We ran DFT-PBEsol on Y2ZnAl (Imm2) and found that its heat of formation is -0.3 eV per atom.

When hexagonal Al₆PtSi₂ (P6̄2m) is calculated with rSCAN (remark: doubtful: it includes the strain energy of another functional's geometry), the heat of formation is -0.3 eV per atom.

We ran SOGGA on tetragonal ZnCaCl₄ (I4₁/a) and found that its heat of formation is -1.8 eV per atom.

When Tl2PtF6 (Fm-3m) is calculated with DFT-PBEsol, the heat of formation is -1.6 eV per atom.